First-principles data

Formula; Symmetry; Method; Result
V2Ga3Al4; C2/m; r2SCAN meta-GGA; "imaginary part of the dielectric constant due to interband transitions at 3 eV 26; imaginary part of the dielectric constant due to interband transitions at 5 eV 17"
Al4Ni5Mn; P4/mmm; r2SCAN meta-GGA; "CIE L* 70; color coordinate a* 3; CIELAB b* (+ yellow, − blue) 0.00; CIELAB chroma C* 3"